At the DFT-r2SCAN level, a Mg_Sn center in tetragonal rutile tin dioxide (charge state -1, 1 unpaired electron) (remark: sensitive to a small gap between the defect's levels) shows a force constant k of the Mg–O stretch (2 nearest O atoms) of 4.2 eV/Å² and a Mg–O stretching force constant for the 3rd to 6th nearest O atoms of 3.0 eV/Å².